Calculated properties

Task: estimate the HSE06 (relaxed in HSE06) result for Cl interstitial in low-density amorphous InGaZnO₄ (5.24 g/cm³) (at a site hosting a chloride anion at q = -1, Cl coordinated to two Zn (2.31 Å, 2.53 Å), EF = EC, ½Cl₂ reference) (remark: a learned potential made the glass; not checked against measurements; one site in one model).
Answer: formation energy (charge -1) -1.86 eV

Task: estimate the optB88-vdW//rev-vdW-DF2 result for Cp adsorbed on Ir(211) (remark: the same calculation in rev-vdW-DF2 missed its lab check).
Answer: formation energy (against CH4(g) and H2(g)) 3.28 eV

Q: What does rev-vdW-DF2 give for CH₃NHCH₂ adsorbed on the Ru(101̄1) surface (remark: this method missed its lab check)?
A: The formation energy (against CH4(g), NH3(g) and H2(g)) is 0.58 eV.

Q: What does RPBE//rev-vdW-DF2 give for star-C4 adsorbed on Rh(111) (star-C4: three bare carbon atoms around a fourth) (remark: the same calculation in rev-vdW-DF2 missed its lab check)?
A: The formation energy (against CH4(g) and H2(g)) is 8.49 eV.

Q: What does RPBE//rev-vdW-DF2 give for SiCl2F adsorbed on Si-terminated IrSi(011) (axes b < a < c) (remark: the same calculation in rev-vdW-DF2 missed its lab check; some starts fell apart, so it may be short-lived)?
A: The formation energy (against HF(g), SiH4(g), HCl(g) and H2(g)) is -3.19 eV.

Task: estimate the HISS result for an O-O dimer formed by self-trapped holes (peroxide, defect charge +2) in an amorphous oxide with cation ratio In:Ga:Zn = 2:1:3 (on atoms within a few Å of an O site at the top of the valence band, originally bonded to Zn at 2.00 Å, Zn at 2.00 Å, Zn at 2.05 Å, In at 2.14 Å, Fermi level at the conduction band minimum, against the perfect film) (remark: a learned potential made the glass; not checked against measurements, and a related check on crystals missed; one site in one model).
Answer: formation energy (charge +2) 3.83 eV

Task: estimate the HSE06 (relaxed in HSE06) result for F on O's site in amorphous In-Zn oxide (In:Zn = 2:1) (at an O site originally bonded to In at 2.10 Å, In at 2.18 Å, In at 2.26 Å, In at 2.26 Å, Fermi level at the conduction band minimum, against ½F2 and ½O2) (remark: a learned potential made the glass; not checked against measurements; one site in one model).
Answer: formation energy (charge +1) -1.56 eV

Q: What does RPBE//rev-vdW-DF2 give for SiHCH3 adsorbed on Co/Si-terminated CoSi2(110) (remark: the same calculation in rev-vdW-DF2 missed its lab check)?
A: The formation energy (against CH4(g), SiH4(g) and H2(g)) is -0.09 eV.

Task: estimate the rev-vdW-DF2 result for Al(CH₃)I(ads) on Al₃Ti(110) with Al termination (remark: this method missed its lab check).
Answer: formation energy (against Al(s), CH4(g), HI(g) and H2(g)) -1.69 eV

Q: What does r2SCAN meta-GGA give for O_i defect in amorphous In-Ga oxide, cation ratio In:Ga = 1:2 (at a site where it rests at charge 0 as a peroxide ion, with O bonded to Ga at 2.01 Å, Ga at 2.10 Å, In at 2.45 Å, and O bonded to Ga at 1.94 Å, In at 2.33 Å, Fermi level at the conduction band minimum, against ½O2) (remark: a learned potential made the glass; not checked against measurements, and a related check on crystals missed; one site in one model)?
A: The formation energy (charge 0) is 0.73 eV and the formation energy (charge -2) is -1.26 eV.

Task: estimate the r²SCAN+rVV10//rev-vdW-DF2 result for NiH(tmeda)Cl adsorbed on Ni(111) (tmeda: tetramethylethylenediamine) (remark: the same calculation in rev-vdW-DF2 missed its lab check; some starts fell apart, so it may be short-lived).
Answer: formation energy (against Ni(s), CH4(g), NH3(g), HCl(g) and H2(g)) 2.71 eV

Q: What does RPBE//rev-vdW-DF2 give for CHCCHCHC adsorbed on W(110) (remark: the same calculation in rev-vdW-DF2 missed its lab check)?
A: The formation energy (against CH4(g) and H2(g)) is 4.49 eV.

Q: What does r²SCAN+rVV10//rev-vdW-DF2 give for NH-precovered Mo(110) (7.1 NH per nm²) with adsorbed NH₂NH (periodic surface cell of 1.12 square nanometres) (remark: the same calculation in rev-vdW-DF2 missed its lab check on clean surfaces; the layer rearranges into a lower form than its reference; the layer has a lower arrangement that the search missed; the search may have missed a lower arrangement of the layer)?
A: The formation energy (against NH3(g) and H2(g)) is 0.34 eV and the change in adsorption energy from the clean surface (positive if weaker) is 0.69 eV.

Task: estimate the RPBE//rev-vdW-DF2 result for the Mo adatom on Si-terminated tetragonal MoSi₂(112) at an initial O coverage of 14.5 nm⁻² (periodic surface cell of 1.24 square nanometres) (remark: the same calculation in rev-vdW-DF2 missed its lab check on clean surfaces; the surface itself rearranges; the layer rearranges into a higher form than its reference, and a lower one may exist; the layer has a lower arrangement that the search missed; may include a further rebuilding of the surface).
Answer: formation energy (against Mo(s)) 0.55 eV and change in adsorption energy from the clean surface (positive if weaker) 0.07 eV

Task: estimate the r²SCAN+rVV10//rev-vdW-DF2 result for CHC adsorbed on Co/Si-terminated CoSi(100) precovered with 13.7 Si per nm² (1.17 nm² cell) (remark: the same calculation in rev-vdW-DF2 missed its lab check on clean surfaces; the slab's lower magnetic state isn't used).
Answer: formation energy (against CH4(g) and H2(g)) 3.33 eV and change in adsorption energy from the clean surface (positive if weaker) -0.18 eV

Q: What does optB88-vdW//rev-vdW-DF2 give for adsorbed SiClI on the Ru/Si-terminated (110) surface of CsCl-type RuSi (remark: the same calculation in rev-vdW-DF2 missed its lab check)?
A: The formation energy (against HCl(g), SiH4(g), HI(g) and H2(g)) is -2.74 eV.

Q: What does RPBE//rev-vdW-DF2 give for the Si-terminated C49-TiSi₂(021) slab (cell edges a < c < b) with adsorbed SiI₂N(CH₃)₂ (remark: the same calculation in rev-vdW-DF2 missed its lab check; some starts fell apart, so it may be short-lived)?
A: The formation energy (against CH4(g), NH3(g), SiH4(g), HI(g) and H2(g)) is 0.92 eV.

Task: estimate the r²SCAN+rVV10//rev-vdW-DF2 result for TiI₂* on Si/Ti-terminated Ti₅Si₃(0001) (remark: the same calculation in rev-vdW-DF2 missed its lab check; run without spin, with rev-vdW-DF2's change with spin added; some starts fell apart, so it may be short-lived).
Answer: formation energy (against Ti(s), HI(g) and H2(g)) -5.21 eV

Task: estimate the r2SCAN meta-GGA result for F on O's site in amorphous In-Ga-Zn oxide (In:Ga:Zn = 1:1:2) (at an O site originally bonded to Ga at 1.80 Å, Ga at 1.88 Å, Zn at 1.96 Å, Fermi level at the conduction band minimum, against ½F2 and ½O2) (remark: a learned potential made the glass; not checked against measurements; one site in one model).
Answer: formation energy (charge +1) -0.31 eV

Q: What does r2SCAN meta-GGA give for interstitial H near the interface of nitrided SiO2 on 4H-SiC(11-20) (3.8 Å into the amorphous SiO2 from interface 2, bonded to 1 N at charge +1, bonded to 1 Si at charge -1, Fermi level at the VBM of 4H-SiC, against H2 molecules) (remark: one site in one model; its depth differs with its charge; not checked against measurements)?
A: The formation energy (charge +1) is -0.91 eV.

Task: estimate the RPBE//rev-vdW-DF2 result for atomic B adsorbed on Al/Sc-terminated Al3Sc(111) (remark: the same calculation in rev-vdW-DF2 missed its lab check; the surface itself rearranges; an adsorbed atom has sunk below the surface).
Answer: formation energy (against BH3(g) and H2(g)) -0.06 eV

Task: estimate the r2SCAN meta-GGA result for hydrogen interstitial close to the amorphous SiO₂/amorphous InGaZnO₄ interface (distance to interface 2 = 4.1 Å, in a-SiO₂, CN(O) = 1 at q = +1, CN(Si) = 1 at q = -1, EF - E_VBM(a-InGaZnO₄) = 0, μ referenced to H₂ molecules) (remark: one site in one model; not checked against measurements).
Answer: formation energy (charge +1) -1.47 eV and formation energy (charge 0) 2.26 eV

Task: estimate the r2SCAN meta-GGA result for molecular N₂ at an interstitial site in a-In-Zn-O (In:Zn atomic ratio 1:1) (at a site beside a void where it rests at charge 0 as an N2 molecule, with N bonded to Zn at 2.36 Å, and N bonded to Zn at 2.37 Å, Fermi level at the conduction band minimum, against N2 gas) (remark: a learned potential made the glass; not checked against measurements; without dispersion; one site in one model).
Answer: formation energy (charge 0) 1.70 eV

Q: What does HISS give for interstitial hydrogen close to the interface of m-HfO₂(001) with amorphous SiO₂ (1.5 Å into the amorphous SiO2 from interface 1, bonded to 1 O at charge +1, bonded to 1 Si at charge -1, Fermi level at the VBM of monoclinic HfO2, against H2 molecules) (remark: one site in one model; the H stays a proton, with its electrons on the stack's own atoms; not checked against measurements)?
A: The formation energy (charge 0) is 1.83 eV.

Task: estimate the optB88-vdW//rev-vdW-DF2 result for CH3C(N)N adsorbed on Al/Co-terminated CoAl(110) (remark: the same calculation in rev-vdW-DF2 missed its lab check).
Answer: formation energy (against CH4(g), NH3(g) and H2(g)) 1.62 eV

Q: What does r2SCAN meta-GGA give for an O vacancy near the interface of amorphous Al2O3 on amorphous InGaZnO4 (6.6 Å into the amorphous InGaZnO4 from interface 2, at a site bonded to 2 Ga + 1 In + 1 Zn, Fermi level at the VBM of amorphous InGaZnO4, against O2 molecules) (remark: one site in one model; includes a wider rearrangement of the stack; not converged with the cell's size; not checked against measurements)?
A: The formation energy (charge +1) is 1.93 eV and the formation energy (charge 0) is 3.33 eV.

Q: What does HSE06 (relaxed in HSE06) give for the F_O defect in amorphous In₂O₃ (mean over sites, Fermi level at the conduction band minimum, against ½F₂ and ½O₂) (remark: a learned potential made the glass; not checked against measurements; the sites that gave a value needn't be typical; some sites trap no further electrons; some of its traps are shallow in r2SCAN, and may ionise in a larger cell)?
A: The formation energy (charge -1) is 0.89 eV.

Q: What does RPBE//rev-vdW-DF2 give for Rh(CH₃NC(CH₃)NCH₂)(CO)₂ on Al/Rh-terminated RhAl(110) (remark: the same calculation in rev-vdW-DF2 missed its lab check; some starts fell apart, so it may be short-lived)?
A: The formation energy (against Rh(s), CH4(g), NH3(g), H2O(g) and H2(g)) is 9.17 eV.

Task: estimate the HSE06 (relaxed in HSE06) result for the N_O defect in amorphous Ga₂O₃ (O site, pre-defect bonds to Ga of 1.83/1.91/1.92 Å, EF = EC, vs. ½N₂ and ½O₂) (remark: a learned potential made the glass; not checked against measurements, and a related check on crystals missed; one site in one model).
Answer: formation energy (charge +1) 6.57 eV, formation energy (charge 0) 4.46 eV and formation energy (charge -1) 3.02 eV

Task: estimate the HSE06 hybrid DFT result for near-interfacial V_O in an amorphous HfO₂/InGaZn₄O₇ bilayer, both layers amorphous (interface 1, depth 5.4 Å into a-HfO₂, first shell of 3 Hf, Fermi energy at the a-InGaZn₄O₇ VBM, molecular O₂ as reference) (remark: one site in one model; not checked against measurements).
Answer: formation energy (charge +1) 3.31 eV and formation energy (charge 0) 6.83 eV

Q: What does rev-vdW-DF2 give for Mo(CO)(ads) on Mo₅Si₃(110) with Si termination (remark: this method missed its lab check)?
A: The formation energy (against Mo(s), CH4(g), H2O(g) and H2(g)) is 1.92 eV.

Q: What does HSE06 hybrid DFT give for F interstitial in amorphous In-Ga-Zn-O (In:Ga:Zn = 4:2:3) (site where it relaxes to a fluoride ion in charge state -1, d(F–Zn) = 2.01, 2.46 Å, d(F–In) = 2.35 Å, EF = E_CBM, μ_F = ½E(F₂)) (remark: a learned potential made the glass; not checked against measurements; one site in one model)?
A: The formation energy (charge -1) is -2.50 eV.